DFT results

Formula & Case & Theory & Remark & Nuclear quadrupole coupling constant C_Q of ¹⁷O [MHz] & Asymmetry parameter η of the electric field gradient tensor \\
\hline
amorphous InGaZnO4 of low density (5.53 g/cm³) & O atom (bonded to 2 In and 1 Zn; 2.96 Å from the defect) at an O vacancy holding one H (charge -1; as H on metal; the missing O was bonded to 4 In; nearest metals In at 1.9 Å, In at 2.0 Å, In at 2.5 Å, In at 2.7 Å and Ga at 3.6 Å) & r²SCAN & such values missed their lab check; a learned potential made the glass; metals trap two of the electrons, and in HSE06 such forms are almost never as stable as charge +1; includes a lasting rearrangement of the glass & 5.08 & 0.48 \\